1. Ca3La4 (I4/mmm), (101) surface, 7.4 Å film: PBEsol workfunction 2.90 eV
2. ScZrRuGa(110) (P4mm), 4.6 Å thick: r²SCAN workfunction 3.88 eV
3. Pd$_8$Te(110) (I4/mmm), 11.7 Å thick: r2SCAN+SOC workfunction 4.91 eV
4. LaBi$_2$Sb$_2$(110) (Cmcm), 8.8 Å thick: HSE06 workfunction 3.66 eV
5. PdAl$_2$, (110) surface slab, around 15 Å in thickness: HSE06 workfunction 4.46 eV
6. Co$_2$GaGe$_2$(0001) (P$\bar{3}$m1), 14.1 Å thick: WC workfunction 4.74 eV
7. Cu$_8$Sn(001) (I4/mmm), 7.4 Å thick: r2SCAN+D3(BJ) (remark: doubtful: the k-mesh, or the interpolation on it, may be too coarse) workfunction 4.55 eV
8. Pd$_2$NiTe$_2$(010) (Ibam), 22.5 Å thick: r2SCAN+rVV10 workfunction 4.64 eV
9. NiBiO4 (I41md), (110) surface, 9.5 Å film: PBEsol workfunction 6.33 eV
10. ZrMn$_2$B$_2$(100) (I4/mmm), 11.8 Å thick: LDA workfunction 3.94 eV
11. RuIrO$_4$(110) (I4$_1$md), 8.9 Å thick: HSE06 workfunction 6.21 eV
12. Ti$_3$TaIn$_2$C$_2$(11$\bar{2}$0) (P3m1), 4.7 Å thick: HSE06 workfunction 3.86 eV